{"compound": "B2NP", "space_group": "P3m1", "method": "LDA", "calculated direct band gap [eV]": 1.027}